{"compound": "(0001) Sc2Ni6Si surface", "space_group": "P-3m1", "system": "10.6 Å thick", "method": "SG4", "near-Fermi-level density of states (DOS, window half-width ≈ 0.2 eV) [states/eV per atom]": 0.465}
{"compound": "(110) Cu3BiS4 surface", "space_group": "Pmn21", "system": "9.9 Å thick", "method": "BEEF-vdW", "near-Fermi-level density of states (DOS, window half-width ≈ 0.2 eV) [states/eV per atom]": 0.723}
{"compound": "Sc3Rh2", "system": "(0001) surface slab, ca. 11 Å thick, outermost scandium exchanged for hafnium", "method": "r2SCAN meta-GGA", "near-Fermi-level density of states (DOS, window half-width ≈ 0.2 eV) [states/eV per atom]": 0.721}
{"compound": "(11-20) Ti4InGeN2 surface", "space_group": "P-6m2", "system": "4.5 Å thick", "method": "r2SCAN+SOC", "near-Fermi-level density of states (DOS, window half-width ≈ 0.2 eV) [states/eV per atom]": 0.669}
{"compound": "(110) TaWN2 surface", "space_group": "Cmc21", "system": "8.1 Å thick", "method": "DFT (PBEsol)", "near-Fermi-level density of states (DOS, window half-width ≈ 0.2 eV) [states/eV per atom]": 0.416}
{"compound": "Heusler HfPd2Al", "space_group": "Fm-3m", "system": "(110) surface, 6.7 Å film", "method": "DFT (PBEsol)", "near-Fermi-level density of states (DOS, window half-width ≈ 0.2 eV) [states/eV per atom]": 0.456}
{"compound": "(110) NbCrN surface", "space_group": "P4/nmm", "system": "4.2 Å thick", "method": "optB88-vdW", "near-Fermi-level density of states (DOS, window half-width ≈ 0.2 eV) [states/eV per atom]": 0.660}
{"compound": "Ti3W4", "space_group": "R-3m", "system": "(0001) surface, 12.7 Å film", "method": "r2SCAN+SOC", "near-Fermi-level density of states (DOS, window half-width ≈ 0.2 eV) [states/eV per atom]": 0.846}
{"compound": "(001) FeCo4Ni4 surface", "space_group": "I4/mmm", "system": "5.2 Å thick", "method": "HSE06 hybrid DFT", "near-Fermi-level density of states (DOS, window half-width ≈ 0.2 eV) [states/eV per atom]": 0.242, "spin polarization near E_F [%]": 21.83, "highest spin moment of any atom [Bohr magnetons]": 3.424}
{"compound": "(101) Pd4Ni surface", "space_group": "I4/mmm", "system": "8.1 Å thick", "method": "MS1", "near-Fermi-level density of states (DOS, window half-width ≈ 0.2 eV) [states/eV per atom]": 0.839, "spin polarization near E_F [%]": -55.65, "highest spin moment of any atom [Bohr magnetons]": 1.312}
{"compound": "(010) Mg8Au3Bi2 surface", "space_group": "Cmmm", "system": "21.9 Å thick", "method": "r2SCAN meta-GGA", "near-Fermi-level density of states (DOS, window half-width ≈ 0.2 eV) [states/eV per atom]": 0.267}
{"compound": "Nb2VMo", "space_group": "Fm-3m", "method": "HSE06 hybrid DFT", "near-Fermi-level density of states (DOS, window half-width ≈ 0.2 eV) [states/eV per atom]": 1.073, "⟨v_F⟩ [10⁵ m/s]": 5.853}
{"compound": "(11-20) Co2Ag3Cu surface", "space_group": "P3m1", "system": "5.4 Å thick", "method": "HSE06 hybrid DFT", "near-Fermi-level density of states (DOS, window half-width ≈ 0.2 eV) [states/eV per atom]": 0.260, "spin polarization near E_F [%]": -11.68, "highest spin moment of any atom [Bohr magnetons]": 2.059}
{"compound": "Ti5TaCo6", "system": "(010) surface slab, ~12 Å thick ({110} of the parent cubic lattice), outermost Co replaced by Ir", "method": "DFT (PBEsol)", "near-Fermi-level density of states (DOS, window half-width ≈ 0.2 eV) [states/eV per atom]": 0.947, "spin polarization near E_F [%]": 21.49, "highest spin moment of any atom [Bohr magnetons]": 0.726}
{"compound": "(100) MgMo2Si2 surface", "space_group": "P4/mbm", "system": "13.2 Å thick", "method": "DFT (PBEsol)", "near-Fermi-level density of states (DOS, window half-width ≈ 0.2 eV) [states/eV per atom]": 0.634}
{"compound": "Ni3Si", "space_group": "Pm-3m", "method": "HSE06 hybrid DFT", "near-Fermi-level density of states (DOS, window half-width ≈ 0.2 eV) [states/eV per atom]": 0.333, "⟨v_F⟩ [10⁵ m/s]": 1.929}